DFT results

| formula | case | functional | remark | squared amplitude of the normalized mass-weighted eigenvector on a nearby In atom (smaller value of 2 such atoms) | angle of the mode eigenvector to a ⟨110⟩ axis at the defect's phosphorus atom [degrees] |
|---|---|---|---|---|---|
| InP (indium phosphide) | P interstitial (P_i), charge -1, C2 symmetry, local vibrational mode: the 2nd highest of 4 found about its light atoms | DFT-r2SCAN | may depend on the cell's size and k-points | 0.02 | 12 |